When YRuIrSi₂ (yttrium ruthenium iridium silicide) (space group I4̄m2) is calculated with SCAN+rVV10 (remark: doubtful: it includes the strain energy of another functional's geometry), the E_form is -1.15 eV/atom.